atomic F adsorbed on hydroxylated monoclinic HfO2(-111), with 2.3 terminal OH and 2.3 bridging OH per nm², coverage of 0.76 nm⁻²
functional: r²SCAN+rVV10
remark: not checked against measurements
adsorption energy (negative if bound): -2.98 eV
adsorption energy (against half a free F2 molecule): -2.12 eV

EtOH adsorbed on Si(100)-(2×1), with one OH and one H on each dimer, and every OH on the same side of the row, molecular adsorption, coverage 0.85 nm⁻²
functional: RPBE-D3//r²SCAN+rVV10
remark: not checked against measurements
adsorption energy (negative if bound): -0.70 eV

AlH2Cl/Mo(110)
functional: RPBE//rev-vdW-DF2
remark: the same calculation in rev-vdW-DF2 missed its lab check; some starts fell apart, so it may be short-lived
adsorption energy (negative if bound): -2.58 eV
formation energy (against Al(s), HCl(g) and H2(g)): -2.78 eV

AlCl3 adsorbed at the hydroxylated (001) surface of anatase TiO2, with a terminal OH density of 4.7 nm⁻², molecular adsorption, coverage 0.78 nm⁻²
functional: rev-vdW-DF2//r²SCAN+rVV10
remark: not checked against measurements; the real surface's reconstruction is left out; counts from the monomer, though the vapour can be largely dimers
adsorption energy (negative if bound): -2.00 eV

CH3OH adsorbed on RhAl(110) exposing both Al and Rh atoms
functional: optB88-vdW//rev-vdW-DF2
remark: the same calculation in rev-vdW-DF2 missed its lab check
adsorption energy (negative if bound): -0.75 eV
formation energy (against CH4(g), H2O(g) and H2(g)): 0.40 eV

TaF4 on Si-terminated TaSi2(10-12)
functional: optB88-vdW//rev-vdW-DF2
remark: the same calculation in rev-vdW-DF2 missed its lab check
adsorption energy (negative if bound): -2.38 eV
formation energy (against Ta(s), HF(g) and H2(g)): -5.61 eV

SiH2Cl2 surface species on an WSi2(112) slab (tetragonal, Si-terminated)
functional: r²SCAN+rVV10//rev-vdW-DF2
remark: the same calculation in rev-vdW-DF2 missed its lab check
adsorption energy (negative if bound): -0.39 eV
formation energy (against HCl(g), SiH4(g) and H2(g)): -2.05 eV

OH adsorbed on amorphous SiO2 with 2.1 OSiMe3 and 2.1 OH per nm², molecular adsorption, coverage 0.69 nm⁻²
functional: RPBE-D3//r²SCAN+rVV10
remark: not checked against measurements; distant slab atoms move, so it may depend on the cell's size; one small patch, and a learned potential made the glass; the surface is metastable, as it has a lower form
adsorption energy (negative if bound): -0.45 eV

InMe3 adsorbed on fluorinated bixbyite In2O3(111), with 10.1 F per nm², molecular adsorption, coverage 0.56 nm⁻²
functional: rev-vdW-DF2//r²SCAN+rVV10
remark: not checked against measurements; partly dissociated, with a bond stretched by over 18%; the gap nearly closes, so it's sensitive to the cell and method; one of several forms of this termination; at best metastable, as a reacted form is lower in r2SCAN+rVV10
adsorption energy (negative if bound): -1.37 eV

ZnI2 adsorbed on Cu(111)
functional: optB88-vdW//rev-vdW-DF2
remark: the same calculation in rev-vdW-DF2 missed its lab check; an adsorbate has partly split; close to its periodic image, so may depend on the cell's size; some starts fell apart, so it may be short-lived
adsorption energy (negative if bound): -1.91 eV
formation energy (against Zn(s), HI(g) and H2(g)): -3.28 eV

clean NiSi(010) with adsorbed H2O, face indexed in Pnma with b the shortest axis, molecular adsorption, coverage 0.89 nm⁻²
functional: RPA@PBEsol//r²SCAN+rVV10
remark: not checked against measurements; the thin slab distorts; the surface is metastable, as it has a lower form
adsorption energy (negative if bound): -0.51 eV

SiH4 adsorbed on Si-terminated Mo3Si(110)
functional: RPBE//rev-vdW-DF2
remark: the same calculation in rev-vdW-DF2 missed its lab check
adsorption energy (negative if bound): -0.84 eV

SiCl2I2 adsorbed on Ni-terminated δ-Ni2Si(100) (axes b < a < c)
functional: optB88-vdW//rev-vdW-DF2
remark: the same calculation in rev-vdW-DF2 missed its lab check; some starts fell apart, so it may be short-lived
adsorption energy (negative if bound): -1.73 eV
formation energy (against HCl(g), SiH4(g), HI(g) and H2(g)): -4.68 eV

Al(CH3)2Cl/Ni(111)
functional: optB88-vdW//rev-vdW-DF2
remark: the same calculation in rev-vdW-DF2 missed its lab check; a bond is so stretched that an adsorbate may be little more than its pieces; a pose with a barely broken bond is lower; some starts fell apart, so it may be short-lived
adsorption energy (negative if bound): -1.47 eV
formation energy (against Al(s), CH4(g), HCl(g) and H2(g)): -1.54 eV

Ti(CH3)Cl3 adsorbed on TiN(100) exposing both N and Ti atoms
functional: optB88-vdW//rev-vdW-DF2
remark: the same calculation in rev-vdW-DF2 missed its lab check
adsorption energy (negative if bound): -3.59 eV
formation energy (against Ti(s), CH4(g), HCl(g) and H2(g)): -6.76 eV

atomic H adsorbed on graphite(0001), coverage 0.77 per nm²
functional: r²SCAN+rVV10
remark: not checked against measurements
adsorption energy (negative if bound): -0.84 eV
adsorption energy (against half a free H2 molecule): 1.49 eV

atomic F adsorbed on hydroxylated wurtzite ZnO(0001), with 5.6 bridging OH per nm², coverage of 0.92 nm⁻²
functional: r²SCAN+rVV10
remark: not checked against measurements; a self-trapped state could be lower; the gap nearly closes, so it's sensitive to the cell and method; the slab has an unscreened polarization field
adsorption energy (negative if bound): -3.02 eV
adsorption energy (against half a free F2 molecule): -2.16 eV

SiF3N(CH3)2 adsorbed on Si-terminated PtSi(011) (axes b < a < c)
functional: RPBE//rev-vdW-DF2
remark: the same calculation in rev-vdW-DF2 missed its lab check
adsorption energy (negative if bound): 0.25 eV
formation energy (against CH4(g), NH3(g), SiH4(g), HF(g) and H2(g)): -1.40 eV

Ru(EtCp)2 adsorbed on Ru(10-15)
functional: rev-vdW-DF2
remark: this method missed its lab check
adsorption energy (negative if bound): -3.07 eV
formation energy (against Ru(s), CH4(g) and H2(g)): 11.05 eV

CF4(ads) on β-Si3N4(0001), surface termination 6.0 OH/nm² + 6.0 NH/nm², molecular adsorption, coverage 0.67 nm⁻²
functional: r²SCAN+rVV10
remark: not checked against measurements; the surface is metastable, as it has a lower form
adsorption energy (negative if bound): -0.29 eV

SiI3OH surface species on an MoSi2(112) slab (tetragonal, Si-terminated)
functional: rev-vdW-DF2
remark: this method missed its lab check
adsorption energy (negative if bound): -0.84 eV
formation energy (against H2O(g), SiH4(g), HI(g) and H2(g)): -3.65 eV

AlMe2Cl adsorbed on bare θ-TaN(0001), ending in Ta, molecular adsorption, coverage 1.12 nm⁻²
functional: RPA@PBEsol//r²SCAN+rVV10
remark: not checked against measurements; counts from the monomer, though the vapour can be largely dimers; the surface is metastable, as it has a lower form; at best metastable, as a reacted form is lower in r2SCAN+rVV10
adsorption energy (negative if bound): -2.00 eV

atomic F adsorbed on bare tetragonal SrTiO3(001), SrO-ended, coverage of 0.83 nm⁻²
functional: RPBE-D3//r²SCAN+rVV10
remark: not checked against measurements; the real surface's reconstruction is left out
adsorption energy (negative if bound): -3.25 eV
adsorption energy (against half a free F2 molecule): -2.27 eV

Ti(N(CH3)2)2Cl2 adsorbed on Si-terminated C54-TiSi2(111)
functional: r²SCAN+rVV10//rev-vdW-DF2
remark: the same calculation in rev-vdW-DF2 missed its lab check
adsorption energy (negative if bound): -1.84 eV
formation energy (against Ti(s), CH4(g), NH3(g), HCl(g) and H2(g)): -1.53 eV

iPr-dad adsorbed on Al/Ni-terminated NiAl(110), iPr-dad: 1,4-diisopropyl-1,4-diazabutadiene
functional: RPBE//rev-vdW-DF2
remark: the same calculation in rev-vdW-DF2 missed its lab check
adsorption energy (negative if bound): 0.01 eV
formation energy (against CH4(g), NH3(g) and H2(g)): 9.61 eV

HCl adsorbed on the hydroxylated α-Al2O3 (0001) surface (15.3 bridging OH nm⁻²), molecular adsorption, coverage 0.73 nm⁻²
functional: ωB97M-V//r²SCAN+rVV10
remark: not checked against measurements; at best metastable, as a reacted form is lower in r2SCAN+rVV10
adsorption energy (negative if bound): -0.38 eV

SiH3(NiPr2) adsorbed on Si0.5Ge0.5(100)-(2×1), with one H on each dimer atom, coverage 0.82 per nm², intact
functional: RPBE-D3//r²SCAN+rVV10
remark: not checked against measurements; one random arrangement of the alloy
adsorption energy (negative if bound): -0.44 eV

TiCl4 on GaN(0001) with the top Ga atoms 75% OH- and 25% H2O-covered, molecular adsorption, coverage 0.95 nm⁻²
functional: RPA+rSE@PBEsol//r²SCAN+rVV10
remark: not checked against measurements; partly dissociated, with a bond stretched by over 18%; the slab has an unscreened polarization field; the surface is metastable, as it has a lower form; a bond of the surface opens
adsorption energy (negative if bound): -1.56 eV

MeOH adsorbed on a free monolayer of MoS2, molecular adsorption, coverage 0.72 nm⁻²
functional: RPA@PBEsol//r²SCAN+rVV10
remark: not checked against measurements
adsorption energy (negative if bound): -0.16 eV

AlMe3 adsorbed on 4H-SiC(000-1), with one H on each top C atom, molecular adsorption, coverage 1.02 nm⁻²
functional: CCSD(T)-corrected RPA+rSE//r²SCAN+rVV10
remark: not checked against measurements; the cluster correction is less sure than usual; counts from the monomer, though the vapour can be largely dimers
adsorption energy (negative if bound): -0.38 eV

dicobalt hexacarbonyl tert-butylacetylene adsorbed on a free monolayer of h-BN, molecular adsorption, coverage 0.74 nm⁻²
functional: HSE06-D3//r²SCAN+rVV10
remark: not checked against measurements
adsorption energy (negative if bound): -0.80 eV

SiCl3N(C(CH3)(NCH(CH3)2))(CH(CH3)2) on the silicon-terminated face of (111)-oriented CoSi2
functional: r²SCAN+rVV10//rev-vdW-DF2
remark: the same calculation in rev-vdW-DF2 missed its lab check; a lower, chelated state may have been missed
adsorption energy (negative if bound): -0.41 eV
formation energy (against CH4(g), NH3(g), SiH4(g), HCl(g) and H2(g)): 4.09 eV